First-principles data

MnFeGe (P63/mmc), at 3 GPa by DFT (PBEsol) → lattice constant a 4.027 Å, c 4.924 Å, mass density 8.809 g/cm³, mean nearest-neighbor separation 2.371 Å, shortest Fe–X distance (X in the first shell) 2.325 Å, maximum distance from Fe to its first-shell neighbors 2.631 Å [experiment: MnFeGe (Ni2In type, P63/mmc) at ambient pressure: a = 4.104, c = 5.224 Å]
TaW<sub>3</sub>Cu<sub>2</sub> (Cmmm) by DFT-LDA → density of states within about 0.2 eV of the Fermi energy 0.631 states/eV per atom
RaIrPtSe<sub>6</sub> (P312) by DFT (PBEsol) → theoretical band gap 0.00 eV
SnC<sub>2</sub>N<sub>2</sub>Se<sub>2</sub> (P-1), external pressure of 1 GPa by r2SCAN+rVV10 (remark: doubtful) → harmonic mean of the directional hole effective masses 0.577 m_e
Sc<sub>4</sub>FeAl<sub>3</sub> (P4/mmm), (001) in-plane biaxial strain of +0.8% by DFT (PBEsol) → density of states within about 0.2 eV of the Fermi energy 0.374 states/eV per atom, average in-plane stress (tensile positive) 0.867 GPa
chalcopyrite CuAlTe<sub>2</sub>, under uniaxial strain of -1.5% in the [001] direction by r2SCAN meta-GGA → atomic volume 27.3 Å3/atom
C<sub>14</sub>H<sub>16</sub>Cl<sub>2</sub>N<sub>2</sub>O<sub>6</sub> (P-1), (100) in-plane biaxial strain of -1.2% by HSE06+D3(BJ) (remark: doubtful) → electron effective mass 8.81 m_e
IrPt<sub>2</sub>Cu<sub>3</sub> (Pmmm) by HSE06 hybrid DFT → ΔH<sub>f</sub> -0.06 eV/atom
Mg<sub>3</sub>WO<sub>6</sub> (R3) by DFT (PBEsol) (remark: without LO-TO splitting) → ω<sub>max</sub>(Γ) 804 cm^-1
Na<sub>2</sub>RbAsF<sub>6</sub> (Fm-3m) by HSE06 hybrid DFT → reflectivity at 589 nm 3.307 %, refractive index at 589 nm 1.445, k (589 nm) 0.000, refractive index at 193 nm 2.001, k (193 nm) 0.351
HfZr4C4P (I4/mmm) by DFT-LDA (remark: doubtful: it includes the strain energy of another functional's geometry) → ΔH<sub>f</sub> -0.96 eV/atom
GdSc2ZnN (P4/mmm) by mBEEF → atomic volume 18.9 Å3/atom